Computed values

## TaNbCo6 in #225, neutral vacant Ta site, 32-atom simulation cell
DFT-LDA results
density of states within about 0.4 eV of the Fermi level: 1.348 states/eV per atom
spin polarisation near the Fermi level: -12.46 %
net spin moment of the cell: 5.893 μB
largest spin moment on one atom: 0.404 μB

## Sn2SSe3 in #6, atomically thin sheet, N = 2 layers
PBE+D3 results
remark: doubtful
ionization potential: 6.41 eV